Calculated properties

| Compound | System | Method | Remark | Result |
|---|---|---|---|---|
| initially unpassivated ZrN(100) with oxygen adsorbed to an areal density of 14.3 atoms/nm² | removal of one surface atom as ZrO2(g), 0.84 nm² cell | RPBE//r2SCAN+rVV10 | not checked against measurements; a rebuilt layer, which a real surface needn't reach; an upper bound; the slab may be too thin | energy required for removal at the least strongly held site found, any ligands being taken from the surface 6.45 eV |
| N at the O site near the SiO2-on-GaN polar-face interfaces | 1.2 Å into the amorphous SiO2 from interface 2, the N face, (000-1), of GaN against SiO2, at a site bonded to 2 Si | DFT-HSE06 | one site in one model; a metastable level; includes a wider rearrangement of the stack; not converged with the cell's size; this method missed its lab check; includes rebonding | mass-weighted distortion ΔQ (+1/0) 11.7 amu^½ Å |
| clean β-Si3N4(0001) surface | surface Si atom (bonded to 3 N, and to N of the adsorbate; 0.2 Å below the adsorbate-free surface's top heavy atom; Si-N 1.73 to 1.76 Å, Si-adsorbate N 1.85 Å) beside intact adsorbed Ta(NMe2)5, coverage 0.67 per nm² | r2SCAN ΔSCF on r2SCAN+rVV10 geometries | its lab check passed, but had no case like this; the surface is metastable, as it has a lower form; at best metastable, as a reacted form is lower | BE(Si 2p3/2) relative to E_vac of the surface prior to adsorption (single-line experimental calibration) 107.40 eV; ΔBE(Si 2p3/2) vs. the substrate peak 0.59 eV; initial-state Si 2p3/2 chemical shift referenced to the substrate signal 0.76 eV; Si 2p3/2 final-state shift vs. the substrate line -0.17 eV |
| SiHCl3 adsorbed on the Mo-precovered (19.4 nm⁻²), Si-terminated (112) surface of tetragonal MoSi2 | 1.24 nm² cell | r2SCAN+rVV10//rev-vdW-DF2 | the same calculation in rev-vdW-DF2 missed its lab check on clean surfaces; an adsorbed state may be short-lived; it may split as it lands; it binds differently on the clean surface | change in E_ads with respect to the pristine surface (positive = less strongly bound) -0.87 eV |